{"compound": "Cu2Co2AsSb", "space_group": "P4mm", "system": "uniaxial strain ε = +0.75% along [110]", "method": "PBE", "unit-cell edge length a [Å]": 3.877, "c lattice constant [Å]": 5.837, "mass density [g/cm3]": 8.361, "average nearest-neighbour interatomic distance [Å]": 2.478, "smallest first-neighbour distance of copper [Å]": 2.530, "longest Cu–X distance (X = first-shell neighbor) [Å]": 2.760}
{"compound": "NiRhZnSi", "space_group": "F-43m", "system": "pressure: 6 GPa", "method": "PBE", "unit-cell edge length a [Å]": 5.829, "mass density [g/cm3]": 8.553, "average nearest-neighbour interatomic distance [Å]": 2.524, "avg. NN distance at the Rh site (8 neighbors) [Å]": 2.524}
{"compound": "AlTaO4", "space_group": "Cmmm", "lab value": "AlTaO4 (alumotantite, Pbcn): density = 7.47 g/cm³", "method": "PBE", "unit-cell edge length a [Å]": 6.440, "lattice parameter b [Å]": 6.589, "c lattice constant [Å]": 3.004, "mass density [g/cm3]": 7.084, "average nearest-neighbour interatomic distance [Å]": 1.961}
{"compound": "ScTaO4", "space_group": "Cmc21", "method": "PBEsol", "unit-cell edge length a [Å]": 3.718, "lattice parameter b [Å]": 15.72, "c lattice constant [Å]": 5.199, "mass density [g/cm3]": 6.338, "average nearest-neighbour interatomic distance [Å]": 1.957}
{"compound": "Ga4PAs2Sb", "space_group": "Pm", "method": "PBE", "unit-cell edge length a [Å]": 5.798, "lattice parameter b [Å]": 4.101, "c lattice constant [Å]": 8.224, "mass density [g/cm3]": 4.937, "average nearest-neighbour interatomic distance [Å]": 2.469, "β angle of the conventional unit cell [°]": 90.04}
{"compound": "Nb3CS2", "space_group": "P-3m1", "system": "pressure: 12 GPa", "method": "PBEsol", "unit-cell edge length a [Å]": 3.075, "c lattice constant [Å]": 19.43, "mass density [g/cm3]": 7.406, "average nearest-neighbour interatomic distance [Å]": 2.348, "smallest first-neighbour distance of carbon [Å]": 2.140, "longest C–X distance (X = first-shell neighbor) [Å]": 2.196}
{"compound": "SnSi2Ge3", "space_group": "P3m1", "system": "+1% biaxial strain in the (0001) plane", "method": "r2SCAN", "unit-cell edge length a [Å]": 4.093, "c lattice constant [Å]": 9.937, "mass density [g/cm3]": 4.524, "average nearest-neighbour interatomic distance [Å]": 2.439, "smallest first-neighbour distance of silicon [Å]": 2.386, "longest Si–X distance (X = first-shell neighbor) [Å]": 2.479}
{"compound": "CuGaAsCl", "space_group": "I212121", "method": "PBE", "unit-cell edge length a [Å]": 5.794, "c lattice constant [Å]": 10.76, "mass density [g/cm3]": 4.361, "average nearest-neighbour interatomic distance [Å]": 2.417}